Calculated properties

Compound	Space group	Case	Method	Remark	Result
monoclinic Ni₂AuAg	#12	-	r2SCAN	-	density of states within about 0.2 eV of the Fermi energy 0.939 states/eV per atom; average band velocity magnitude at EF 3.607 10⁵ m/s; spin polarization P close to the Fermi level -65.59 %; maximum site-projected spin moment 0.704 Bohr magnetons
(101)-oriented tetragonal CuO surface	#131	7.7 Å film	PBE+D3	-	density of states within about 0.2 eV of the Fermi energy 0.711 states/eV per atom
(110)-oriented orthorhombic HfTiSi₄ surface	#22	8.5 Å film	AM05	-	density of states within about 0.2 eV of the Fermi energy 0.585 states/eV per atom
(11-20)-oriented trigonal MgAl₂ surface	#164	5.9 Å film	vdW-DF-C09	doubtful	density of states within about 0.2 eV of the Fermi energy 0.488 states/eV per atom
Ga13C2	R-3m	(0001) surface, 11.9 Å film	PBEsol	-	density of states within about 0.2 eV of the Fermi energy 0.243 states/eV per atom
(001)-oriented CrB-type VB surface	-	4.5 Å film	PBEsol	doubtful	density of states within about 0.2 eV of the Fermi energy 0.447 states/eV per atom
(11-20)-oriented hexagonal BaAu₂ surface	#191	4.8 Å film	LDA	doubtful	density of states within about 0.2 eV of the Fermi energy 0.292 states/eV per atom
(010)-oriented orthorhombic TaNb₂CN₂ surface	#71	4.4 Å film	LDA	-	density of states within about 0.2 eV of the Fermi energy 0.480 states/eV per atom
PdNiInSb	-	(100) film, about 7 Å thick (on the ordered crystal's own axes), with Au for the outermost In	PBEsol	-	density of states within about 0.2 eV of the Fermi energy 0.643 states/eV per atom
(010)-oriented triclinic Cu₂Al₅ surface	#2	5.7 Å film	LDA	-	density of states within about 0.2 eV of the Fermi energy 0.429 states/eV per atom
(101)-oriented L10 NiFe surface	-	10.3 Å film	revPBE	-	density of states within about 0.2 eV of the Fermi energy 0.873 states/eV per atom; spin polarization P close to the Fermi level -61.74 %; maximum site-projected spin moment 2.835 Bohr magnetons
Ni4As3Bi	Imm2	(100) surface, 5.5 Å film	PBEsol	-	density of states within about 0.2 eV of the Fermi energy 0.482 states/eV per atom
(110)-oriented cubic Li₂IrGa surface	#216	6.3 Å film	PBE	-	density of states within about 0.2 eV of the Fermi energy 0.234 states/eV per atom
(11-20)-oriented rhombohedral TaNbC₂ surface	#166	7.9 Å film	r²SCAN+SOC	-	density of states within about 0.2 eV of the Fermi energy 0.412 states/eV per atom
(110)-oriented tetragonal CdIn surface	#129	4.5 Å film	PBE+D3	doubtful: the k-mesh, or the interpolation on it, may be too coarse	density of states within about 0.2 eV of the Fermi energy 0.695 states/eV per atom
PtNiSi2	Pmn21	(100) surface, 10.5 Å film	revPBE	-	density of states within about 0.2 eV of the Fermi energy 0.354 states/eV per atom